At the r2SCAN+rVV10 level, a shorted capacitor of polar (Pca21) Hf0.5Zr0.5O2 (001) between Si-ended CoSi2(001) electrodes (8 cation planes thick, ordered alloy, fluorite-type CoSi2 strained to fit the film, abrupt single-domain model, polarization counted from cubic fluorite, with 1/2 F added for each outermost cation at its top interface, polarized toward the top interface, at the interface that the polarization points toward) (remark: not checked against measurements; the electrode is strained by up to 5.1%) shows a greatest height of the film's O beyond its outermost cations of 1.13 Å.
According to ωB97M-V/SMD//B3LYP-D4 with 12 explicit outer waters and a learned potential's vibrations, the aqueous conversion of [Hf(C9H6NO)(OH)5]²⁻ (pentagonal bipyramidal, singlet, ligand bound by 1 phenolic O and 1 ring N) to [Hf(C9H6NO)(OH)5]²⁻ (octahedral, singlet, ligand bound by 1 phenolic O) (ligand, in any protonation state: 8-hydroxyquinolinate) (remark: not checked against measurements; unsure by about 10 kJ/mol) has a standard Gibbs energy change at 25 °C of 18.0 kJ/mol.
At the HSE06 level, Li_{Zr} in monoclinic ZrO2 (q = -2, S = 1/2, approximately C1 symmetry) (remark: this charge is never the stable one) shows a net spin on all the Li atoms of 0.00 electrons, a net spin on all the O atoms of 1.03 electrons and a net spin on all the Zr atoms of -0.03 electrons.
At the rev-vdW-DF2 on r2SCAN+rVV10 geometries level, one Kr atom in amorphous-phase La2Si2O7 (one amorphous cell, at the diffusion path's bottleneck, nearest atom 1.75 Å from its center in the gas-free matrix, minimum penetrant–matrix distance Kr–O 2.71 Å) (remark: not checked against measurements; a learned potential made the glass; bonds of the glass change; what the saddle joins is unconfirmed; one of the path's saddles is unconfirmed, so the barrier may be too low; a lower path may be missing) shows a barrier to permeation (highest point of the easiest path through the glass, relative to the free gas) of 3.27 eV and a barrier to diffusion (highest point of the easiest path through the glass, relative to the lowest site) of 2.63 eV.
According to rev-vdW-DF2, the band of the O-H stretch of OH bonded to Si (one mode per cell) at the reacting site before the step O-Ru(C5H5)(CO)2* + H2O → O-Ru(OH)(CO)2* + CpH (earlier: RuCpEt(CO)2 binds at O-H and loses Et as C2H6) on alpha-cristobalite SiO2 (101) surface carrying 4.9 × 10¹⁴ single silanols/cm² (simulation cell of 1.6 nm²) has a mean length of the stretching bonds of 0.974 Å.
At the r2SCAN ΔSCF level, a nearest-neighbor F_{i}–Na_{Ca} pair in α-CaF2 (charge 0, atom: Na with 8 F at 2.18 to 2.81 Å, part of the defect) (remark: such values missed their lab check, which had only other elements) shows a core-level Na 1s binding-energy shift (relative to Na on Ca's site at charge -1) of 0.43 eV, an initial-state part of the Na 1s shift (relative to Na on Ca's site at charge -1) of 0.56 eV and a final-state (screening) part of the Na 1s shift (relative to Na on Ca's site at charge -1) of -0.13 eV.
According to r2SCAN+rVV10//rev-vdW-DF2, the deposition of W(s) from WBr5(g) and 5/4 N2H4(g), releasing 5/4 N2(g) and 5 HBr(g) (remark: this method missed its lab check, putting depositions too far uphill) has an electronic reaction energy of 0.92 eV, a reaction free energy with each gas at 1 bar (200 °C) of -2.28 eV, a reaction free energy with each gas at 1 bar (300 °C) of -2.81 eV and a reaction free energy with each gas at 1 bar (400 °C) of -3.34 eV.
At the r2SCAN level, vacancy-assisted Si migration in cubic HfC in Fm-3m (substituting for Hf, as a complex with a vacant Hf site) (remark: not checked against measurements; a lower path may be missing; activation energies built on it missed their lab check) shows a migration barrier (in all three dimensions) of 4.11 eV and a top of the highest hop in which the guest moves (above the lowest guest-vacancy pair) of 2.16 eV.